Q: What does r2SCAN+rVV10 give for a substrate-free HfO<sub>2</sub> film with a thickness of 6 cation layers, cut parallel to the (100) plane of the polar Pca21 crystal (biaxially strained by +3%, bare surfaces, polar axis [001]) (remark: not checked against measurements; it may have no barrier to the lower form; only metastable)?
A: The mean bond length of O bound to 2 cations (at the surface) is 2.02 Å, the mean Bader charge of O bound to 2 cations (at the surface) is -1.28 e, the mean bond length of O bound to 3 cations (at the surface) is 2.08 Å and the mean Bader charge of O bound to 3 cations (at the surface) is -1.31 e.

Q: What does r2SCAN+rVV10 give for a free-standing (110) slab of tetragonal (P42/nmc) Hf<sub>0.5</sub>Zr<sub>0.5</sub>O<sub>2</sub> with 6 cation layers (indexing cell: 3.6 × 3.6 × 5.2 Å, cation order: alternating Hf/Zr planes, adsorbates: none) (remark: not checked against measurements; it may have no barrier to the lower form; only metastable)?
A: The mean bond length of O bound to 2 cations (at the surface) is 2.04 Å, the mean Bader charge of O bound to 2 cations (at the surface) is -1.27 e, the mean bond length of O bound to 4 cations (at the surface) is 2.25 Å and the mean Bader charge of O bound to 4 cations (at the surface) is -1.34 e.

Q: What does r2SCAN+rVV10 give for an unsupported 3-cation-layer ZrO<sub>2</sub> (111) slab cleaved from the monoclinic P21/c phase (in-plane lattice constants optimized, areas taken before relaxation, unpassivated) (remark: not checked against measurements)?
A: The mean bond length of O bound to 2 cations (at the surface) is 1.99 Å, the mean Bader charge of O bound to 2 cations (at the surface) is -1.26 e, the mean bond length of O bound to 3 cations (at the surface) is 2.14 Å, the mean Bader charge of O bound to 3 cations (at the surface) is -1.34 e, the mean bond length of O bound to 4 cations (at the surface) is 2.21 Å and the mean Bader charge of O bound to 4 cations (at the surface) is -1.35 e.